{"formula": "LaZrCo2Si2", "sg": "P-3m1", "xc": "hybrid DFT (HSE06)", "remark": "without LO-TO splitting", "top optical phonon [cm-1]": 329}
{"formula": "PbSnAu2Ag2O4", "sg": "C2", "case": "-0.5% (001) biaxial strain", "xc": "LAK", "calculated band gap [eV]": 1.11}
{"formula": "TiRuFeGe", "sg": "F-43m", "case": "-1.5% uniaxial strain along [001]", "xc": "hybrid DFT (HSE06)", "remark": "without LO-TO splitting", "top optical phonon [cm-1]": 300}
{"formula": "In4Al2AsSb5", "sg": "P3m1", "case": "+1% biaxial strain in the (0001) plane", "xc": "hybrid DFT (HSE06)", "calculated band gap [eV]": 0.28}